r2SCAN+U run on tetragonal CuCd4O5 (space group I4/m) finished: density ρ = 7.98 g/cm3, formation energy ΔEcp relative to the most competing phases = 69 meV atom⁻¹
r²SCAN run on rhombohedral Nb3Mo9Mn8C4 (space group R32) finished: density ρ = 8.22 g/cm3, formation energy ΔEcp relative to the most competing phases = 112 meV atom⁻¹, crystal binding energy relative to isolated atoms = 5.33 eV/atom, total density of states (TDOS) at EF = 0.68 per eV per atom
r²SCAN run on Ga2TiO2 (space group Pmma) finished: density ρ = 5.33 g/cm3, formation energy ΔEcp relative to the most competing phases = 390 meV atom⁻¹, crystal binding energy relative to isolated atoms = 4.81 eV/atom, total density of states (TDOS) at EF = 0.25 per eV per atom
r²SCAN run on rhombohedral Ni3Mo8N12 (space group R-3) finished: density ρ = 8.11 g/cm3, formation energy ΔEcp relative to the most competing phases = 1 meV atom⁻¹, crystal binding energy relative to isolated atoms = 5.52 eV/atom, total density of states (TDOS) at EF = 0.16 per eV per atom
r²SCAN run on tetragonal Cr2MnGe (space group P4/mmm) finished: density ρ = 6.64 g/cm3, crystal binding energy relative to isolated atoms = 3.55 eV/atom, total density of states (TDOS) at EF = 0.358 per eV per atom
r²SCAN run on monoclinic MgBe2H6 (space group P21) finished: density ρ = 1.04 g/cm3, formation energy ΔEcp relative to the most competing phases = 9 meV atom⁻¹, crystal binding energy relative to isolated atoms = 2.73 eV/atom
r²SCAN run on tetragonal Ca5Pd3N5 (space group P4/mmm) finished: density ρ = 4.71 g/cm3, formation energy ΔEcp relative to the most competing phases = 72 meV atom⁻¹, crystal binding energy relative to isolated atoms = 4.25 eV/atom, total density of states (TDOS) at EF = 0.36 per eV per atom
r²SCAN run on Mn4Ni3Cu8Au (space group Amm2) finished: density ρ = 9.28 g/cm3, formation energy ΔEcp relative to the most competing phases = 70 meV atom⁻¹, crystal binding energy relative to isolated atoms = 3.92 eV/atom, total density of states (TDOS) at EF = 0.42 per eV per atom
r2SCAN+rVV10 run on monoclinic ordered Ba0.25Sr0.75AgBi (space group P2/m) finished: density ρ = 7.60 g/cm3, formation energy ΔEcp relative to the most competing phases = 4 meV atom⁻¹, crystal binding energy relative to isolated atoms = 3.29 eV/atom, total density of states (TDOS) at EF = 0.01 per eV per atom
r²SCAN run on orthorhombic TaMo2C2 (space group Cmc21) finished: density ρ = 11.03 g/cm3, formation energy ΔEcp relative to the most competing phases = 17 meV atom⁻¹, crystal binding energy relative to isolated atoms = 7.23 eV/atom, total density of states (TDOS) at EF = 0.40 per eV per atom
r²SCAN run on trigonal Er2LuC2 (space group P3m1) finished: density ρ = 9.23 g/cm3, formation energy ΔEcp relative to the most competing phases = 9 meV atom⁻¹
r²SCAN run on orthorhombic MgTi2Au (space group Pmmm) finished: density ρ = 7.64 g/cm3, formation energy ΔEcp relative to the most competing phases = 63 meV atom⁻¹, crystal binding energy relative to isolated atoms = 3.97 eV/atom, total density of states (TDOS) at EF = 0.67 per eV per atom